crystal; space group; functional; result
TcSrP; P4/nmm; r2SCAN+rVV10; "density 4.94 g/cm³; energy above competing phases 111 meV/atom; cohesive energy 4.82 eV/atom; states at Fermi level 0.71 per eV per atom"
Ga2CuAgO4; P-6m2; r2SCAN; "density 6.81 g/cm³; energy above competing phases 31 meV/atom; cohesive energy 4.44 eV/atom"
Zr7MnBa8O24; Pm-3m; r2SCAN0; "density 6.32 g/cm³; energy above competing phases 22 meV/atom"
Hf3SiC2; P6_3/mmc; r2SCAN; "density 11.20 g/cm³; energy above competing phases 58 meV/atom; cohesive energy 7.45 eV/atom; states at Fermi level 0.27 per eV per atom"
Mg2MnWO6; P21/c; r2SCAN; "density 6.01 g/cm³; energy above competing phases 67 meV/atom; cohesive energy 5.67 eV/atom"
Pt2Mg9Sr; I4_1/amd; PBEsol; "density 4.47 g/cm³; energy above competing phases 39 meV/atom; states at Fermi level 0.63 per eV per atom"
TcBi23Te24Se24; Cm; r2SCAN+rVV10; "density 7.26 g/cm³; energy above competing phases 72 meV/atom; cohesive energy 2.90 eV/atom; states at Fermi level 0.09 per eV per atom"
Sc5O2; C2/m; r2SCAN+rVV10; "density 3.61 g/cm³; energy above competing phases 59 meV/atom; cohesive energy 5.64 eV/atom; states at Fermi level 0.59 per eV per atom"
Sn16Cu47Ir; Cm; r2SCAN; "density 9.35 g/cm³; energy above competing phases 40 meV/atom; cohesive energy 3.76 eV/atom; states at Fermi level 0.28 per eV per atom"
Pd3NiS4; P4_2/m; r2SCAN; "density 6.28 g/cm³; energy above competing phases -10 meV/atom; cohesive energy 4.08 eV/atom"
PdLiTe; F-43m; r2SCAN; "density 6.73 g/cm³; energy above competing phases 60 meV/atom; cohesive energy 3.36 eV/atom; states at Fermi level 0.50 per eV per atom"
Dy4GeSe3; I4/mmm; r2SCAN; "density 8.28 g/cm³; energy above competing phases -5 meV/atom; states at Fermi level 0.32 per eV per atom"